At the dielectric-dependent range-separated hybrid r2SCAN level, the Mn_W+O_Se complex, two substituents on neighbouring sites, in isolated free-standing monolayer 2H-WSe$_2$ (remark: such values missed their lab check) shows a charge-state transition level (+1/0) referenced to the VBM of 0.42 eV, a charge-state transition level (+1/0) under the CBM of 2.15 eV, a defect level ε(+1/0) with respect to the vacuum level of -5.34 eV, a charge-state transition level (0/-1) referenced to the VBM of 1.55 eV, a charge-state transition level (0/-1) under the CBM of 1.02 eV and a defect level ε(0/-1) with respect to the vacuum level of -4.21 eV.
At the r2SCAN level, Ta substituting for Hf neighboring N substituting for O (TaHf–NO) in monoclinic hafnium(IV) oxide (P2$_1$/c) (O site type: 3 × Hf at mean 2.08 Å, spin polarization 0 μB at q = +2 and 1 μB at q = +1) (remark: one charge is never the lowest (negative U); this method missed its lab check) shows a charge-state transition level (+2/+1) referenced to the VBM of 0.52 eV and a charge-state transition level (+2/+1) under the CBM of 4.06 eV.
At the DD-r2SCAN level, Mg on Al's site next to Y on Al's site in alpha-Al2O3 (R-3c) (in its lowest form at each charge) (remark: its two charges lie on unlike sites or axes; not checked against measurements) shows a charge-state transition level (0/-1) referenced to the VBM of 2.09 eV, a pressure coefficient of the (0/-1) transition level relative to the valence band maximum of 6 meV/GPa and a pressure coefficient of the energy separation from the (0/-1) level up to the CBM of 44 meV/GPa.
At the HISS level, a vacancy of Al in zinc-blende AlAs (F-43m) (net spin 3 μB at charge 0 and 2 μB at charge -1) (remark: the spin is unsure; this method missed its lab check) shows a charge-state transition level (0/-1) referenced to the VBM of 0.94 eV and a charge-state transition level (0/-1) under the CBM of 1.43 eV.
At the DD-r2SCAN level, Li substituting for Ga neighboring Ca substituting for Ga (LiGa–CaGa) in monoclinic gallium sesquioxide (energetically preferred configuration in each charge state) (remark: not checked against measurements) shows a charge-state transition level (0/-1) referenced to the VBM of 2.26 eV, a pressure coefficient of the (0/-1) transition level relative to the valence band maximum of -16 meV/GPa and a pressure coefficient of the energy separation from the (0/-1) level up to the CBM of 60 meV/GPa.
At the r2SCAN level, B on Si's site next to C on Si's site in 3C-SiC (F-43m) (in its lowest form at each charge) (remark: not checked against measurements) shows a charge-state transition level (+1/0) referenced to the VBM of 0.06 eV, a pressure coefficient of the (+1/0) transition level relative to the valence band maximum of -5 meV/GPa and a pressure coefficient of the energy separation from the (+1/0) level up to the CBM of 2 meV/GPa.
At the HSE06 level, Ag substituting for In (AgIn) in ordered In$_{0.75}$Al$_{0.25}$As (P$\bar{4}$3m) (chemically ordered alloy) (remark: spin-orbit coupling matters here, and is left out; may be too deep; less sure for a partly filled d or f shell) shows a charge-state transition level (0/-1) referenced to the VBM of 0.35 eV and a charge-state transition level (0/-1) under the CBM of 0.69 eV.
According to HSE06, Be substituting for Ga neighboring As substituting for N (BeGa–AsN) in gallium mononitride (energetically preferred configuration in each charge state) (remark: not checked against measurements) has a charge-state transition level (0/-1) referenced to the VBM of 1.43 eV, a pressure coefficient of the (0/-1) transition level relative to the valence band maximum of 7 meV/GPa and a pressure coefficient of the energy separation from the (0/-1) level up to the CBM of 31 meV/GPa.
According to r2SCAN+rVV10 + spin-orbit coupling, Ti_S defect in a free-standing 1T-HfS$_2$ monolayer (remark: such values missed their lab check) has a charge-state transition level (+2/+1) referenced to the VBM of 0.64 eV, a charge-state transition level (+2/+1) under the CBM of 0.93 eV and a defect level ε(+2/+1) with respect to the vacuum level of -6.00 eV.
At the G0W0 from r2SCAN + r2SCAN relaxation energies level, Co in an interstitial position (Co$_{i}$) in zircon (ZrSiO$_4$) (remark: a lower state may be missing; less sure for a partly filled d or f shell; the carriers may be the host's own; a charge may not be stable; the host's gap may be too narrow; not converged with the cell's size; not checked against measurements) shows a charge-state transition level (-1/-3) referenced to the VBM of 6.68 eV.
According to r2SCAN, As on Si's site next to interstitial N in diamond cubic Si (Fd-3m) (net spin 0 μB at charge +2 and 1 μB at charge +1) (remark: one charge is never the lowest (negative U); the pair isn't bound at some charges; one charge would lose its carrier to a band; this method missed its lab check) has a charge-state transition level (+2/+1) referenced to the VBM of -0.03 eV and a charge-state transition level (+2/+1) under the CBM of 0.80 eV.
According to HISS, Fe substituting for Ge (FeGe) in rutile germanium(IV) oxide (P4$_2$/mnm) (overall spin moment 4 μB when the defect charge is 0, 5 μB when it is -1, metastable arrangement when it is 0) (remark: this method missed its lab check) has a charge-state transition level (0/-1) referenced to the VBM of 1.17 eV and a charge-state transition level (0/-1) under the CBM of 3.87 eV.
At the HSE06 level, Ga substituting for Mg neighboring F substituting for O (GaMg–FO) in magnesium monoxide (energetically preferred configuration in each charge state) (remark: the pair may not be bound; not checked against measurements) shows a charge-state transition level (+2/0) referenced to the VBM of 4.70 eV, a pressure coefficient of the (+2/0) transition level relative to the valence band maximum of 27 meV/GPa and a pressure coefficient of the energy separation from the (+2/0) level up to the CBM of 38 meV/GPa.
At the r2SCAN+rVV10 with HSE06 band edges level, Br substituting for Sb (BrSb) in gallium(III) antimonide (remark: an unsure finite-size correction; not converged with the cell's size; spin-orbit coupling matters here, and is left out) shows a charge-state transition level (+1/0) referenced to the VBM of 0.78 eV and a charge-state transition level (+1/0) under the CBM of 0.10 eV.
At the r2SCAN with HSE06 band edges level, Ba on Ta's site in Aurivillius-phase SrBi2Ta2O9 (Cmc21) (remark: the host's gap is unsure; the carriers probably lie mostly on the host's atoms) shows a charge-state transition level (+1/-1) referenced to the VBM of 1.08 eV, a charge-state transition level (+1/-1) under the CBM of 2.68 eV, a charge-state transition level (-1/-3) referenced to the VBM of 1.85 eV and a charge-state transition level (-1/-3) under the CBM of 1.92 eV.
At the r2SCAN+rVV10 with HSE06 band edges level, W in an interstitial position (W$_{i}$) in ordered Ga$_{0.5}$Al$_{0.5}$Sb (P$\bar{4}$m2) (chemically ordered alloy) (remark: a lower state may be missing; spin-orbit coupling matters here, and is left out; less sure for a partly filled d or f shell; a charge may not be stable) shows a charge-state transition level (+2/+1) referenced to the VBM of 0.13 eV and a charge-state transition level (+2/+1) under the CBM of 0.96 eV.
According to HSE06, F substituting for O (FO) in ordered Hf$_{0.5}$Zr$_{0.5}$O$_2$ (Pc) (1Hf+2Zr-coordinated O site (mean 2.11 Å), net spin polarization 0 μB in the +1 charge state and 1 μB in the 0 charge state, +1 state taken in its metastable configuration) has a charge-state transition level (+1/0) referenced to the VBM of 5.25 eV and a charge-state transition level (+1/0) under the CBM of 0.37 eV.
According to HSE06, Mo substituting for In neighboring C substituting for O (MoIn–CO) in bixbyite diindium trioxide (Ia$\bar{3}$) (energetically preferred configuration in each charge state) (remark: its two charges lie on unlike sites or axes; not checked against measurements) has a charge-state transition level (+3/+1) referenced to the VBM of 1.87 eV.
At the HSE06 level, Hf substituting for Y neighboring Ge substituting for Y (HfY–GeY) in cubic yttrium sesquioxide (Ia$\bar{3}$) (energetically preferred configuration in each charge state) (remark: its two charges lie on unlike sites or axes; not checked against measurements) shows a charge-state transition level (0/-1) referenced to the VBM of 4.82 eV, a pressure coefficient of the (0/-1) transition level relative to the valence band maximum of 29 meV/GPa and a pressure coefficient of the energy separation from the (0/-1) level up to the CBM of 0 meV/GPa.
According to HSE06, Ca on Sc's site in cubic Sc2O3 (Ia-3) (on the 8a site with 6 O neighbours at a mean 2.12 Å) (remark: the host's gap may be too narrow; not checked against measurements) has a charge-state transition level (+1/-1) referenced to the VBM of 0.92 eV and a charge-state transition level (+1/-1) under the CBM of 4.80 eV.
At the HSE06 level, N in an interstitial position (N$_{i}$) in baddeleyite (zirconium(IV) oxide) (spin-polarized, total moment 0 μB at charge state -1 and 1 μB at charge state -2) (remark: one charge is never the lowest (negative U)) shows a charge-state transition level (-1/-2) referenced to the VBM of 4.59 eV and a charge-state transition level (-1/-2) under the CBM of 0.70 eV.
At the G0W0 from r2SCAN + r2SCAN relaxation energies level, N in an interstitial position (N$_{i}$) in ordered In$_{0.5}$Al$_{0.5}$P (P$\bar{4}$m2) (remark: a lower state may be missing; not converged with the cell's size; not checked against measurements) shows a charge-state transition level (0/-1) referenced to the VBM of 1.15 eV.
According to G0W0 from r2SCAN + r2SCAN+rVV10 relaxation energies, Si substituting for Cd (SiCd) in ordered Mg$_{0.75}$Cd$_{0.25}$Te (P$\bar{4}$3m) (chemically ordered alloy) (remark: spin-orbit coupling matters here, and is left out; the host's gap may be too narrow; not converged with the cell's size; not checked against measurements) has a charge-state transition level (+2/+1) referenced to the VBM of 1.46 eV and a charge-state transition level (+1/0) referenced to the VBM of 1.70 eV.
At the HSE06 level, Sb_Se defect in a free-standing 1T-SnSe$_2$ monolayer (remark: a shallow level, mostly set by the cell's size; depends on the cell's size; such values missed their lab check) shows a charge-state transition level (+1/0) referenced to the VBM of 1.17 eV, a charge-state transition level (+1/0) under the CBM of 0.35 eV and a defect level ε(+1/0) with respect to the vacuum level of -5.41 eV.
At the r2SCAN+rVV10 + spin-orbit coupling level, MoS$_2$ (2H, freestanding monolayer, 2% biaxial compression) with Ti in place of one Mo atom (remark: such values missed their lab check) shows a charge-state transition level (+1/0) referenced to the VBM of -0.24 eV, a charge-state transition level (+1/0) under the CBM of 2.16 eV, a defect level ε(+1/0) with respect to the vacuum level of -6.27 eV, a charge-state transition level (0/-1) referenced to the VBM of 0.65 eV, a charge-state transition level (0/-1) under the CBM of 1.27 eV and a defect level ε(0/-1) with respect to the vacuum level of -5.38 eV.
According to HSE06, Ti on Ga's site in Ga3AlP4 (P-43m) (an ordered alloy) (remark: less sure for a partly filled d or f shell; this method missed its lab check) has a charge-state transition level (+1/0) referenced to the VBM of 0.65 eV, a charge-state transition level (+1/0) under the CBM of 1.63 eV, a charge-state transition level (0/-1) referenced to the VBM of 1.72 eV and a charge-state transition level (0/-1) under the CBM of 0.56 eV.
At the r2SCAN level, Bi substituting for Hf (BiHf) in zircon-type hafnium(IV) silicate (spin-polarized, total moment 1 μB at charge state 0 and 0 μB at charge state -1) (remark: this method missed its lab check) shows a charge-state transition level (0/-1) referenced to the VBM of 1.41 eV and a charge-state transition level (0/-1) under the CBM of 4.59 eV.
At the DD-RSH-CAM + a hydrogenic model with r2SCAN's band mass level, Li in an interstitial position (Li$_{i}$) in galena (lead monosulfide) (Fm$\bar{3}$m) (remark: a lower state may be missing; spin-orbit coupling matters here, and is left out; this method missed its lab check) shows a charge-state transition level (+1/0) referenced to the VBM of 0.59 eV and a charge-state transition level (+1/0) under the CBM of 0.00 eV.
According to r2SCAN+rVV10 with HSE06 band edges, Pd in an interstitial position (Pd$_{i}$) in ordered AlSb$_{0.75}$As$_{0.25}$ (P$\bar{4}$3m) (chemically ordered alloy) (remark: a lower state may be missing; spin-orbit coupling matters here, and is left out; less sure for a partly filled d or f shell) has a charge-state transition level (+1/0) referenced to the VBM of 0.24 eV and a charge-state transition level (+1/0) under the CBM of 1.19 eV.
At the G0W0 from r2SCAN + r2SCAN relaxation energies level, Ru substituting for Zn (RuZn) in ordered Mg$_{0.5}$Zn$_{0.5}$O (Pmc2$_1$) (chemically ordered alloy) (remark: less sure for a partly filled d or f shell; the host's gap may be too narrow; not converged with the cell's size; not checked against measurements) shows a charge-state transition level (+2/+1) referenced to the VBM of 2.36 eV.
According to r2SCAN, H in an interstitial position (H$_{i}$) in 2H-tungsten(IV) sulfide (P6$_3$/mmc) (spin-polarized, total moment 1 μB at charge state 0 and 0 μB at charge state -1) (remark: this method missed its lab check) has a charge-state transition level (0/-1) referenced to the VBM of 0.89 eV and a charge-state transition level (0/-1) under the CBM of 0.20 eV.
At the DD-r2SCAN level, interstitial C in zinc-blende GaAs (F-43m) (net spin 2 μB at charge 0 and 1 μB at charge -1) (remark: the spin is unsure) shows a charge-state transition level (0/-1) referenced to the VBM of 1.06 eV and a charge-state transition level (0/-1) under the CBM of 0.29 eV.